compound	symmetry	case	theory	remark	result
rubidium hexachloroplumbate	Fm-3m	-	r2SCAN+rVV10	-	highest phonon frequency ω_max 298 cm⁻¹; highest zone-centre LO frequency 292 cm⁻¹; average phonon frequency ⟨ω⟩ 124 cm⁻¹; first-moment Debye temperature 238 K; largest frequency gap in the phonon band structure 74 cm⁻¹; zero-point energy (ZPE) 23.1 meV atom⁻¹
C3H3N3O2	P21/c	-	r2SCAN+rVV10	-	first moment of the normalized carbon partial phonon density of states 890 cm⁻¹; first moment of the normalized hydrogen partial phonon density of states 1669 cm⁻¹; first moment of the normalized oxygen partial phonon density of states 462 cm⁻¹; first moment of the normalized nitrogen partial phonon density of states 809 cm⁻¹
Ba2BiAlTe5	Cmc2_1	-	r2SCAN and r2SCAN+rVV10	-	highest infrared-active longitudinal optical mode frequency 342 cm⁻¹
Ag2BeSnS4	I-42m	-	HSE06 with spin–orbit coupling	-	S_undoped(900 K) -522 μV/K
Nd2Zn5Sn	Cmcm	-	DFT-r2SCAN	-	a-axis resistivity at 300 K 34 μΩ-cm; electrical resistivity along the b axis at 300 K 130 μΩ-cm; resistivity ρc at T = 300 K 64 μΩ-cm
orthorhombic perovskite HoGaO3	-	-	DFT-r2SCAN	-	wavenumber of the most intense infrared band 321 cm⁻¹; integrated intensity of the strongest infrared absorption band 904 km/mol; total infrared intensity 3858 km/mol; highest infrared-active longitudinal optical mode frequency 662 cm⁻¹
Fe5Si3O12	Cc	-	r2SCAN+U and HSE06	signs depend on the cell's orientation	piezoelectric strain constant d11 1.4 pC/N; piezoelectric strain constant d12 -0.2 pC/N; piezoelectric strain constant d13 -0.3 pC/N; piezoelectric strain constant d15 0.5 pC/N; piezoelectric strain constant d24 -0.3 pC/N; piezoelectric strain constant d26 1.0 pC/N
HfSnO4	Cmmm	-	DFT-r2SCAN	-	root-mean-square displacement of Hf along one axis at 0 K 0.028 angstrom; root-mean-square displacement of Sn along one axis at 0 K 0.029 angstrom; root-mean-square displacement of O along one axis at 0 K 0.053 angstrom
Tl2AgI3	R-3	-	r2SCAN+rVV10	-	highest phonon frequency ω_max 134 cm⁻¹; highest zone-centre LO frequency 134 cm⁻¹; average phonon frequency ⟨ω⟩ 57 cm⁻¹; first-moment Debye temperature 110 K; largest frequency gap in the phonon band structure 23 cm⁻¹; zero-point energy (ZPE) 10.6 meV atom⁻¹
TaOBr2Cl	C2/m	at T = 300 K	r2SCAN+rVV10	-	median group velocity of heat-carrying phonons along the direction of lowest thermal conductivity 1.3 km s⁻¹; median phonon lifetime (heat-carrying modes, minimum-κ direction) 21 ps
CaAg(SeO3)2	C2/c	-	r2SCAN and HSE06	-	wavenumber of the most intense infrared band 633 cm⁻¹; integrated intensity of the strongest infrared absorption band 2357 km/mol; total infrared intensity 5897 km/mol; highest infrared-active longitudinal optical mode frequency 870 cm⁻¹
Er2SiO4Se	Pbcm	at T = 600 K	DFT-r2SCAN	-	lattice thermal conductivity 1.6 W/mK; isotopically pure lattice thermal conductivity 1.6 W/mK; polycrystalline lattice thermal conductivity (100 nm grain size) 1.4 W/mK; lattice thermal diffusivity 0.58 mm²/s; volumetric heat capacity at constant volume 2.77 MJ/(m³ K); heat-capacity-weighted mean anharmonic linewidth relative to frequency (%) 3.8
51R-silicon carbide	-	-	DFT-r2SCAN	-	elastic constant C11 524 GPa; elastic constant C12 110 GPa; elastic constant C13 51.8 GPa; elastic constant C33 576 GPa; elastic constant C44 174 GPa; elastic constant C14 3.2 GPa
clinopyroxene CaCoGe2O6	-	at T = 600 K	r2SCAN+U	-	κph ∥ a 2.7 W/mK; κph ∥ b 2.3 W/mK; lattice thermal conductivity along the c axis 3.5 W/mK
BaRhSbO6	P312	-	DFT-r2SCAN	-	constant-volume specific heat (Cv, 298 K) 0.374 J/(g K)
ordered GaAs0.75P0.25	P-43m	P 2p3/2 XPS peak	DFT-HSE06	-	binding energy below the valence band edge 128.26 eV